Within r2SCAN+rVV10, H2O2 adsorbed on bare wurtzite-phase ZnO(10-10) (not dissociated, surface concentration 0.75E14 cm-2) is found to have a shortest O(adsorbate)-Zn(surface) bond length of 2.19 Å, a r_min(H···O), hydrogen bond O–H···O with adsorbate as H donor of 1.55 Å, a largest change in oxygen-hydrogen bond length on adsorption of 0.071 Å and a largest change in O-O bond length on adsorption of 0.022 Å. the gas-phase abstraction Ni(EtCp)2 + CH3 → Ni(cyclo[C(CH2CH2)CHCHCHCH])(EtCp) + CH4 was studied in ωB97M-V//ωB97X-D3(BJ) (remark: this method missed its lab check on activation energies; spin-contaminated), where its ΔH‡(298 K) relative to separated reactants on the doublet surface equals 53.2 kJ mol⁻¹.